First-principles data

## Ru [P63/mmc], free-standing 0.23 nm thick (10-10) film, 2 atomic layers, both faces Ru-terminated and cut 0.78 Å above the next layer
PBEsol on rescaled r2SCAN geometries results
remark: this method missed its lab check on elements' work functions; the relaxation wasn't fully converged
work function: 5.30 eV

## (CH3)3CN adlayer on the Si-terminated TaSi2(10-12) surface, slab cell with a surface area of 1.53 nm²
rev-vdW-DF2 results
Φ at 2.6 adsorbates per nm²: 3.58 eV
average net Bader charge on each adsorbate at 2.6 nm^-2: -1.39 e
Φ at 3.3 adsorbates per nm²: 3.59 eV
average net Bader charge on each adsorbate at 3.3 nm^-2: -1.28 e
Φ at 3.9 adsorbates per nm²: 3.42 eV
average net Bader charge on each adsorbate at 3.9 nm^-2: -1.33 e

## initially bare NiAl(110), after adsorbing 4.3 Br per nm², 0.92 nm² cell
rev-vdW-DF2//r2SCAN+rVV10 results
remark: r2SCAN+rVV10 missed its lab check on level shifts
work function Φ: 4.49 eV
work function change relative to the unmodified surface: -0.39 eV

## pseudomorphic Hf/TiN(100) with a clean substrate surface, θ = 1 ML
r2SCAN+rVV10 results
work function Φ: 4.18 eV
closest film–substrate contact to N, first film layer: 2.14 Å
net atomic charge from Bader analysis, per first-layer atom: 0.32 e
abs(μ_spin) per atom (Hirshfeld, top layer): 0.69 μ_B
E_d − E_F of the surface layer: 1.65 eV

## C5H5 adsorbate layer on the copper (111) surface, slab cell with a surface area of 1.41 nm²
rev-vdW-DF2 results
Φ at 2.8 adsorbates per nm²: 3.99 eV
average net Bader charge on each adsorbate at 2.8 nm^-2: -0.36 e
Φ at 3.5 adsorbates per nm²: 4.16 eV
average net Bader charge on each adsorbate at 3.5 nm^-2: -0.36 e
Φ at 4.3 adsorbates per nm²: 4.61 eV
average net Bader charge on each adsorbate at 4.3 nm^-2: -0.34 e

## one hafnium atom on free-standing graphene with a double vacancy whose 4 edge atoms are replaced by nitrogen, as-landed position, N_sheet = 70 with PBC
r2SCAN+rVV10 results
E_vac − E_F on the atom's side: 3.73 eV

## CN* adlayer on hexagonal MoSi2(10-11) (Si termination), slab cell with a surface area of 1.07 nm²
rev-vdW-DF2 results
remark: the surface itself rearranges; at best metastable in rev-vdW-DF2; may be far too high, as forms that rebuild the surface were set aside
Φ at 13.1 adsorbates per nm²: 8.09 eV
average net Bader charge on each adsorbate at 13.1 nm^-2: -1.25 e
Φ at 15.0 adsorbates per nm²: 8.87 eV
average net Bader charge on each adsorbate at 15.0 nm^-2: -1.09 e

## clean W(110), inhibitor layer of FC6H4NH2 (bound by FC6H4NH2 → C6H5NF* + ½ H2), surface cell area 1.48 nm², 0.7 molecules nm⁻²
r2SCAN+rVV10 results
work function Φ: 4.45 eV

## lone Sb atom on free-standing graphene with a V3 trivacancy, as-landed position, N_sheet = 69 with PBC
r2SCAN+rVV10 results
E_vac − E_F on the atom's side: 4.50 eV

## C2H4 on Rh(211), slab cell with a surface area of 1.07 nm²
rev-vdW-DF2 results
Φ at 0.9 adsorbates per nm²: 4.76 eV
average net Bader charge on each adsorbate at 0.9 nm^-2: -0.10 e
Φ at 1.9 adsorbates per nm²: 4.60 eV
average net Bader charge on each adsorbate at 1.9 nm^-2: -0.11 e
Φ at 2.8 adsorbates per nm²: 4.42 eV
average net Bader charge on each adsorbate at 2.8 nm^-2: -0.12 e

## hydrogen adatom layer on the aluminum-terminated Al3Ti(110) surface, slab cell with a surface area of 1.4 nm²
rev-vdW-DF2 results
Φ at 15.0 adsorbates per nm²: 4.16 eV
average net Bader charge on each adsorbate at 15.0 nm^-2: -0.78 e
Φ at 17.1 adsorbates per nm²: 4.11 eV
average net Bader charge on each adsorbate at 17.1 nm^-2: -0.78 e
Φ at 21.4 adsorbates per nm²: 4.34 eV
average net Bader charge on each adsorbate at 21.4 nm^-2: -0.78 e

## Al adatom layer on Al/Ru-terminated RuAl(110), slab cell with a surface area of 1.01 nm²
rev-vdW-DF2 results
Φ at 1.0 adsorbates per nm²: 4.69 eV
average net Bader charge on each adsorbate at 1.0 nm^-2: 0.94 e
Φ at 3.9 adsorbates per nm²: 4.21 eV
average net Bader charge on each adsorbate at 3.9 nm^-2: 0.93 e
Φ at 5.9 adsorbates per nm²: 4.17 eV
average net Bader charge on each adsorbate at 5.9 nm^-2: 0.92 e